| formula | space group | system | functional | remark | energy of formation [eV per atom] |
|---|---|---|---|---|---|
| hexagonal WMo3Te8 | No. 187 | - | LDA | doubtful: it includes the strain energy of another functional's geometry | -0.24 |
| TaHfTe4 | P2/m | - | SevenNet-0 (machine-learned potential) | doubtful: it includes the strain energy of another functional's geometry | -0.58 |
| hexagonal Fe7Sn4 | No. 187 | - | r2SCAN | - | 0.23 |
| orthorhombic HCoSe2 | No. 63 | - | PET-OMat-S (machine-learned potential) | - | -0.12 |
| tetragonal GeSnO4 | No. 115 | - | r2SCAN | doubtful: it includes the strain energy of another functional's geometry | -1.58 |
| tetragonal PbCaVO4 | No. 107 | - | revTPSS | doubtful: it includes the strain energy of another functional's geometry | -2.23 |
| TaSi5C6 | P3m1 | - | r2SCAN | doubtful: it includes the strain energy of another functional's geometry | -0.20 |
| tetragonal NaCu4Se3 | No. 123 | - | PBEsol | - | -0.30 |
| tetragonal LaYAl2O6 | No. 123 | - | RPBE | doubtful: it includes the strain energy of another functional's geometry | -3.11 |
| Hf2TiNbN4 | Pmn21 | - | PET-OMAD-S (machine-learned potential) | - | -1.75 |
| cubic Sr4SiIBr3 | No. 215 | - | rSCAN | doubtful: it includes the strain energy of another functional's geometry | -1.49 |
| GeSiCSn | P3m1 | - | RPBE | - | 0.44 |
| orthorhombic CdHgZnSe3 | No. 44 | - | revPBE | - | -0.55 |
| trigonal TiMoSSe3 | No. 156 | - | rev-vdW-DF2 | - | -0.91 |
| trigonal TiHf3Se2Te6 | No. 156 | - | rev-vdW-DF2 | - | -0.76 |
| Ga6AlSb7 | Imm2 | - | PBEsol | - | -0.12 |
| orthorhombic Ti3NbSi4 | No. 47 | - | PBEsol | - | -0.57 |
| orthorhombic Nb5MoN6 | No. 38 | - | rev-vdW-DF2 | doubtful: it includes the strain energy of another functional's geometry | -1.19 |
| tetragonal SiGe3 | No. 115 | - | PBE | - | 0.02 |
| tetragonal RbKO | No. 129 | - | PBE+D3(BJ) | doubtful: it includes the strain energy of another functional's geometry | -0.98 |
| hexagonal RhCu | No. 187 | - | PET-OMat-S (machine-learned potential) | - | 0.09 |
| hexagonal GaHfAs2F | No. 187 | - | PBEsol | - | -0.87 |
| tetragonal MoCo2Al | No. 123 | - | PBE | doubtful: it includes the strain energy of another functional's geometry | -0.08 |
| HfNbGe4 | F222 | - | r2SCAN | - | -0.37 |
| trigonal Ge2SbGaTe5 | No. 156 | - | rVV10 | - | -0.11 |
| Ge6O | P-31c | - | WC | doubtful: it includes the strain energy of another functional's geometry | 0.05 |
| monoclinic W2NbCN2 | No. 8 | Cm atomic arrangement with 56% mixed pairs | TPSS | doubtful: it includes the strain energy of another functional's geometry | -0.38 |
| PbSi2C2Sn | P3m1 | - | r2SCAN | doubtful: it includes the strain energy of another functional's geometry | 0.04 |
| monoclinic RuCo2NiSi8 | No. 12 | - | PET-OMat-S (machine-learned potential) | - | -0.39 |
| tetragonal ScSi2TaO8 | No. 119 | - | revTPSS | doubtful: it includes the strain energy of another functional's geometry | -2.97 |
| monoclinic VHfS4 | No. 10 | - | PBE | doubtful: it includes the strain energy of another functional's geometry | -1.20 |
| orthorhombic CdCoO2 | No. 26 | magnetic ordering: ferromagnetic | r2SCAN | doubtful: it includes the strain energy of another functional's geometry | -1.13 |